Computed values

* tricalcium tungstate (Ca3WO6) (space group P2_1/c): DFT-r2SCAN K_0 132 GPa
* CeHf7O16 (space group P-1): DFT-r2SCAN magnetic moment per atom 0.00 μB/atom
* LaYO2(O2) (space group Cm), (001) surface: DFT-r2SCAN surface energy 0.95 J m⁻²
* scheelite-type barium molybdate(VI): DFT-r2SCAN largest eigenvalue of κ_lat (r2SCAN, phonon BTE, T = 300 K) 2.76 W m⁻¹ K⁻¹
* Ta3GaSi (space group Cmmm): DFT-r2SCAN mean atomic volume 16.0 Å³ per atom
* MgAg5 (space group P-62m): DFT-r2SCAN magnetic moment per atom 0.00 μB/atom
* MnPt8 (space group I4/mmm): DFT-r2SCAN mean atomic volume 15.1 Å³ per atom
* GdPt3Si (space group P4mm), (101) surface: r2SCAN+rVV10 surface energy 1.93 J m⁻²